First-principles data

1T-SnSe2 [P-3m1], Rh substituting for Sn, 1 in 9; r2SCAN+D3(BJ)+SOC (remark: doubtful: it includes the strain energy of another functional's geometry); substitutional energy: 0.03 eV